{"formula": "monosodium cyanamide (NaCN2H)", "sg": "Pbcm", "xc": "HSE06", "HSE06 frequency of the strongest IR mode [1/cm]": 2202, "integrated molar absorption coefficient of the strongest IR line at the HSE06 level [km/mol per formula unit]": 1185, "HSE06 total integrated infrared absorption intensity per unit volume [km/mol per Å³]": 38.31, "relative contribution of the most intense peak to the total infrared intensity at the HSE06 level [%]": 51, "highest Γ-point phonon frequency without LO–TO splitting (HSE06) [1/cm]": 3515}